Computed values

A sheet of NbS2 was studied in PW91, where its workfunction equals 6.13 eV. Within PBEsol, orthorhombic BeVMn (010) [Ama2] (11.6 Å film) (remark: doubtful) is found to have a workfunction of 4.31 eV. rhombohedral AlCu (11-20) [R-3m] (9.7 Å film) was studied in LDA, where its workfunction equals 4.31 eV. Within LDA, a (001) slab of orthorhombic nickel monoboride (NiB) [Cmcm] (10.4 Å film) is found to have a workfunction of 5.54 eV. Within SCAN, Sb_Sn in a sheet of TiSn₂S₆ (1 in 6) is found to have a workfunction of 6.12 eV. Within PBE, a (001)-cut slab of lanthanum monoselenide (LaSe) (about 9 Å thick, with Sc for the outermost La) is found to have a workfunction of 3.44 eV. orthorhombic Sr₂Pt₂Cd (100) [Immm] (9.1 Å film) was studied in LDA, where its workfunction equals 3.28 eV. Within PBE, hexagonal ordered Ta₀.₅Nb₀.₅C (11-20) [P-6m2] (4.5 Å film) is found to have a workfunction of 4.00 eV. The (110) surface of CoNiCu2 [Pmmm] (8.1 Å film) was studied in PBEsol, where its workfunction equals 5.05 eV. A (001)-cut slab of gold (Au) (about 12 Å thick) was studied in PBE, where its workfunction equals 4.90 eV. The (110) surface of HfTiGe2Si2 [F222] (4.4 Å film) was studied in PBE, where its workfunction equals 4.38 eV. Within LDA, a two-dimensional (2D) nanosheet of tetragonal CuSnS₂ [P4mm] (1 layer) (remark: doubtful) is found to have a workfunction of 5.53 eV.